| compound | symmetry | system | method | result |
|---|---|---|---|---|
| cubic Ag7 Al8 Ni1 | Pm-3m | - | LDA | density of states within about 0.4 eV of the Fermi level 0.381 states/eV per atom |
| tetragonal Fe4 Si2 Zr1(100) surface | P4₂/mnm | 10.3 Å film | r²SCAN | net magnetic moment 1.5 μB/atom |
| Sr2GaAl7 | P-4m2 | Ge substituting for Ga, 1 in 4 | r²SCAN | lattice constant a 4.472 Å; lattice constant c 11.09 Å; mean distance from the doped site to its 4 nearest neighbours 2.665 Å; change in volume per atom 0.293 % |
| Ca2GaAl | Cmcm | - | r2SCAN+D4 | density of states within about 0.4 eV of the Fermi level 0.553 states/eV per atom |
| In3Ga2P4As | I-4m2 | Cd substituting for In (next to 2 As and 2 P), 1 in 9 | r²SCAN | lattice constant a 4.035 Å; lattice constant c 29.35 Å; mean distance from the doped site to its 4 nearest neighbours 2.572 Å; change in volume per atom -0.239 % |
| tetragonal Au1 Cl1 Fr1 I2(100) surface | I4/mmm | 4.1 Å film | HISS | ionization energy 6.7 eV |
| hexagonal Ba3 Cr1 N3(0001) surface | P6₃/m | 5.4 Å film | r²SCAN | surface energy 0.5 J/m2 |
| cubic Pd3 Se4 Y1 | Pm-3n | neutral O interstitial, 32-atom cell | r²SCAN | largest shift of a host atom 0.054 Å |